* Si(111), with one OH on each top Si atom, ordered monolayer of the aminosilane C14H16F17NSi (O-H* + R-SiMe2(NMe2) → O-SiMe2R* + HNMe2, R = 1H,1H,2H,2H-perfluorodecyl), 1-molecule cell, 2.61 molecules/nm²: rev-vdW-DF2 (remark: this kind of calculation missed its lab check; such tilts were far too large) θ_tilt of the chains (vs surface normal) 35 °